{"compound": "orthorhombic Nb₂NaLiO₆", "space_group": "#25", "method": "DFT-r2SCAN", "remark": "doubtful", "harmonic average of the effective mass of holes over crystal directions [mₑ]": 1.756}
{"compound": "tetragonal Al₄ZnAu", "space_group": "#141", "method": "HISS", "computed band gap [eV]": 0.00}
{"compound": "luzonite-type In₀.₂₅Ga₀.₇₅N", "method": "RPA@r²SCAN", "ΔEf [eV/atom]": -0.43}
{"compound": "tetragonal B₅N₂P₂As", "space_group": "#119", "method": "BEEF-vdW", "incompressibility [GPa]": 191}